{"formula": "orthorhombic RbCa₂Cl₅", "sg": "#71", "case": "at 6 GPa", "xc": "r2SCAN", "longest Rb–X distance (X = first-shell neighbor) [Å]": 3.391, "volumetric strain [%]": -14.02}
{"formula": "tetragonal ordered Mg₀.₂Hg₀.₈S₀.₂Te₀.₈", "sg": "#119", "case": "at 3 GPa", "xc": "HSE06", "mean atomic volume [Å3/atom]": 31.0}
{"formula": "ε-Ti2N", "sg": "P42/mnm", "xc": "LDA", "average DOS within approximately ±0.4 eV of the Fermi level [states/eV per atom]": 0.528}
{"formula": "cubic MgCu₃B", "sg": "#221", "xc": "LAK", "average DOS within approximately ±0.2 eV of the Fermi level [states/eV per atom]": 0.317}